Q: What does r2SCAN meta-GGA give for Sc₄SeTe₃ in Cmmm, #65?
A: The permittivity at 633 nm (ε1) is -0.66 and the permittivity at 633 nm (ε2) is 5.2.

Q: What does r2SCAN meta-GGA give for Au₇Cu₃ in C2/m, #12?
A: The permittivity at 633 nm (ε1) is -8.9 and the permittivity at 633 nm (ε2) is 6.5.

Task: estimate the r2SCAN meta-GGA result for CaMgAgZn in F-43m.
Answer: permittivity at 633 nm (ε1) -16 and permittivity at 633 nm (ε2) 5.3

Task: estimate the r2SCAN meta-GGA result for Ag4Zn4Ga in I4/mmm.
Answer: permittivity at 633 nm (ε1) -22 and permittivity at 633 nm (ε2) 17

Task: estimate the r2SCAN meta-GGA result for CuLa₂Ni₄P₃ in P-4m2, #115.
Answer: permittivity at 633 nm (ε1) 2.7 and permittivity at 633 nm (ε2) 15

Task: estimate the r2SCAN meta-GGA result for HfNb₂Sb in Cmcm, #63.
Answer: permittivity at 633 nm (ε1) 1.8 and permittivity at 633 nm (ε2) 22

Q: What does r2SCAN meta-GGA give for MgNi₃Si₆ in R-3m, #166?
A: The permittivity at 633 nm (ε1) is 7.5 and the permittivity at 633 nm (ε2) is 15.

Q: What does r2SCAN meta-GGA give for La2Ir3GaAl4 in P-4m2?
A: The permittivity at 633 nm (ε1) is -2.7 and the permittivity at 633 nm (ε2) is 17.

Task: estimate the r2SCAN meta-GGA result for MoP₂V in P-3m1, #164.
Answer: permittivity at 633 nm (ε1) 2.3 and permittivity at 633 nm (ε2) 23

Task: estimate the r2SCAN meta-GGA result for Rh₃V in P6₃/mmc, #194.
Answer: permittivity at 633 nm (ε1) -1.0 and permittivity at 633 nm (ε2) 77

Task: estimate the r2SCAN meta-GGA result for Ni₂PtTi in Cmcm, #63.
Answer: permittivity at 633 nm (ε1) 7.2 and permittivity at 633 nm (ε2) 48

Task: estimate the r2SCAN meta-GGA result for Au₈GaSi₂ in C2/m, #12.
Answer: permittivity at 633 nm (ε1) -21 and permittivity at 633 nm (ε2) 21